Simulation summary

We ran GGA-PBEsol on the band of the Si-O stretch of O bonded to Ru and Si (one mode per cell) at the reacting site before the step O-Ru(EtCp)* + N2H4 → O-Ru(NHNH2)* + EtCpH (earlier: Ru(EtCp)(dmpd) binds at O-H and loses dmpd as Hdmpd; dmpd = 2,4-dimethylpentadienyl) on OH-terminated α-cristobalite SiO2(101) with 4.9 single Si-OH groups per nm² (1.6 nm² cell) (remark: another conformer than in r2SCAN+rVV10) and found that its mean length of the stretching bonds is 1.603 Å.